Formula  Case  Theory  Remark  Result
Si(001) 2×1 surface without co-adsorbates  reaction F* + H* → HF(g) (recombinative desorption) at the two atoms of one dimer (Si-F and Si-H), 2.36 nm² cell  HSE06-D3(BJ)//r2SCAN+rVV10  r2SCAN+rVV10 missed its lab check on barriers; a lower path may exist; no saddle was found  forward activation energy 2.89 eV
hydrogen-terminated (100) surface of Si₀.₅Ge₀.₅ (2×1 reconstruction, one H per dimer atom)  reaction Si-H* + MgCp2 → Si-Mg(C5H5)* + CpH (ligand exchange on a hydrogen-ended surface), 1.22 nm² cell  RPBE//r2SCAN+rVV10  not checked against measurements; one random arrangement of the alloy  forward reaction barrier from the adsorbed state 1.45 eV; apparent barrier referenced to separated reactants 1.81 eV; reverse barrier from the adsorbed products 0.71 eV; maximum uphill energy along the full pathway through desorption, from any state to any later one 1.81 eV
ZrF₄ (β polymorph), (100) surface  ligand transfer F* + Al(CH3)2(OCH3) → OCH3* + AlF(CH3)2, which hands OCH3 to a top Zr atom (originally bonded to 6 F), 1.54 nm² cell  HSE06-D3(BJ)//r2SCAN+rVV10  r2SCAN+rVV10 missed its lab check on barriers; a higher saddle may lie on the way; a lower path may exist  intrinsic barrier from the adsorbed state 0.43 eV; energy of the TS referenced to the separated reactants -1.93 eV; reverse barrier from the adsorbed products 0.51 eV
hydroxylated bixbyite In₂O₃(111) facet with bridging OH groups at a density of 3.4 per square nanometre  reaction O-H* + SiCl4 → O-SiCl3* + HCl (first ligand exchange), 1.78 nm² cell  RPBE//r2SCAN+rVV10  r2SCAN+rVV10 missed its lab check on barriers; a barrierless path may exist; a higher saddle may lie on the way; the saddle covers only a later part of the step  activation energy measured from the first image of the path 0.06 eV; E(TS) − E(separated reactants) -0.06 eV; maximum rise in energy from any state to a later one on the full reaction and desorption profile 0.08 eV
β-Si₃N₄(0001) slab whose surface carries 6.0 F atoms and 6.0 NH species per nm²  ligand transfer F* + AlCl2(CH3) → Cl* + AlFCl(CH3), which hands Cl to a top Si atom (originally bonded to 3 N and 1 F), 1.50 nm² cell  RPBE//r2SCAN+rVV10  r2SCAN+rVV10 missed its lab check on barriers; a higher saddle may lie on the way; a lower path may exist  intrinsic barrier from the adsorbed state 1.59 eV; energy of the TS referenced to the separated reactants 1.60 eV; reverse barrier from the adsorbed products 1.14 eV
amorphous SiO₂ with 1.4 × 10¹⁴ free OH groups/cm²  etch step (*O)SiF3 + H2O(g) → *OH + SiF3(OH)(g) (H2O breaking the last Si-O back bond; once the site has reacted with 2 HF), at the Si that starts bonded to F at 1.56, F at 1.57, F at 1.58 and O at 1.59 Å, whose 1.59 Å bond breaks, 1.45 nm² cell  RPBE//r2SCAN+rVV10  r2SCAN+rVV10 missed its lab check on barriers; a higher saddle may lie on the way; one patch of a glass that a learned potential made; one site of one small amorphous model; the surface is metastable, as it has a lower form  ΔE‡ relative to the adsorbed reactants 1.20 eV; ΔE‡ measured from the separated reactants 1.19 eV; reverse barrier from the adsorbed products 1.11 eV
H-covered AlN(000-1)  reaction GaH(g) + H* → GaH2* (insertion in a surface bond) at a surface N atom, H on three top atoms in four, 1.00 nm² cell  r2SCAN+rVV10  not checked against measurements  forward reaction barrier from the adsorbed state 1.26 eV; apparent barrier referenced to separated reactants -0.31 eV; reverse activation barrier E_a(rev) 1.51 eV
zinc-blende ZnS(110), one H₂S per outermost Zn, one in three present as SH + H  etch step *Zn + *SH + HF(g) + H2O(g) → *Zn-F + H2O(g) + H2S(g) (HF turning SH into H2S, with H2O as the proton's relay), 1.22 nm² cell  RPBE//r2SCAN+rVV10  not checked against measurements; a lower path may exist; the reference surface relaxed to a lower form  intrinsic barrier from the adsorbed state 1.23 eV; energy of the TS referenced to the separated reactants 0.72 eV
otherwise clean GaAs(110)  reaction CH3* → CH2* + H* (decomposition of an adsorbed fragment; the group's H moves to a surface Ga atom that is two bonds from its site, and its C atom bonds to a surface As atom that is bonded to its site) at two bonded surface atoms (Ga-CH3 and As-H), 1.35 nm² cell  RPBE//r2SCAN+rVV10  r2SCAN+rVV10 missed its lab check on barriers  forward activation energy 3.20 eV; reverse activation barrier E_a(rev) 1.79 eV
fluorinated m-ZrO₂(1̄11) with 18.0 F/nm²  ligand transfer F* + Ga(CH3)3 → CH3* + GaF(CH3)2, which hands CH3 to a top Zr atom (originally bonded to 5 F and 3 O), 1.33 nm² cell  r2SCAN+rVV10  this method missed its lab check on barriers; a lower path may exist; the starting site has a lower form; the surface is metastable, as it has a lower form  intrinsic barrier from the adsorbed state 0.61 eV; energy of the TS referenced to the separated reactants 0.04 eV; reverse barrier from the adsorbed products 0.51 eV
Ge(100)-2×1 with the dangling bond of every dimer atom saturated by one F  etch step (*Ge)2(*GeF)GeF + Br2(g) → (*Ge)2GeBrF + *GeBrF (Br2 breaking the Ge-Ge dimer bond), 1.28 nm² cell  rev-vdW-DF2//r2SCAN+rVV10  r2SCAN+rVV10 missed its lab check on barriers; a lower path may exist; a state is metallic, and so sensitive to the k-mesh; its electronic state is in doubt  ΔE‡ relative to the adsorbed reactants 0.39 eV; ΔE‡ measured from the separated reactants 0.10 eV; backward barrier 2.74 eV; effective activation energy E_a,eff (greatest rise from any state to any later state) 0.39 eV
La₂O₃ glass  reaction La-O + H2O → La-OH + H-O of one molecule with one La-O bond, at one 2.45 Å bond picked for a low transition state, with the attacked La bonded to 6 O, and the leaving O to 4 La at angles of 91°, 102° and 152° to the bond  rev-vdW-DF2 on r2SCAN+rVV10 geometries  barely checked against measurements; a learned potential made the glass; other bonds change too; probably about 0.2 eV too low, to judge by coupled cluster on molecules; the search is unsure in glasses with a metal; next to no barrier is left with zero-point energy; the attacked bond doesn't fully break  barrier height from the molecule's lowest-energy configuration adjacent to the bond 0.04 eV
ZrSiO₄ glass  reaction Si-O + NH3 → Si-NH2 + H-O of one molecule with one Si-O bond, at one 1.68 Å bond picked as typical, with the attacked Si bonded to 4 O, and the leaving O to 2 Si and 1 Zr at angles of 87° and 123° to the bond  rev-vdW-DF2 on r2SCAN+rVV10 geometries  barely checked against measurements; a learned potential made the glass; other bonds change too; probably about 0.2 eV too low, to judge by coupled cluster on molecules; the search is unsure in glasses with a metal; the highest of 3 saddles; includes the molecule's move from another atom, where it may react more easily; a higher saddle may lie on the way  barrier height from the molecule's lowest-energy configuration adjacent to the bond 2.29 eV
hydroxylated anatase TiO2(001), with 4.7 terminal OH per nm²  reaction O-Ti(NMe2)3* → O-Ti(NMe2)(NMeCH2)* + HNMe2 (hydrogen transfer between ligands; following O-H* + Ti(NMe2)4 → O-Ti(NMe2)3* + HNMe2; the grafted Ti is bonded to one O of the surface), 1.28 nm² cell  HSE06-D3(BJ)//r2SCAN+rVV10  not checked against measurements; the starting surface has a lower form  forward activation energy 1.60 eV; reverse barrier from the adsorbed products 0.68 eV
clean (112̄0) surface of GaN  reaction PH3(g) → PH2* + H* (dissociative adsorption; PH2 goes to the Ga atom and H to the N atom) at two bonded surface atoms (bare Ga and bare N), 1.14 nm² cell  r2SCAN+rVV10  this method missed its lab check on barriers  barrier height ΔE‡ referenced to the adsorbed reactant state 1.15 eV; E(TS) − E(separated reactants) 0.12 eV; reverse activation barrier E_a,r 1.78 eV
fluorinated α-Al2O3(0001), with 15.3 F per nm²  ligand transfer F* + B(CH3)3 → CH3* + BF(CH3)2, which hands CH3 to a top Al atom (originally bonded to 3 O and 3 F), 1.37 nm² cell  rev-vdW-DF2//r2SCAN+rVV10  r2SCAN+rVV10 missed its lab check on barriers; a surface atom is also pulled from its site  intrinsic barrier from the adsorbed state 2.59 eV; energy of the TS referenced to the separated reactants 2.33 eV; reverse barrier from the adsorbed products 0.57 eV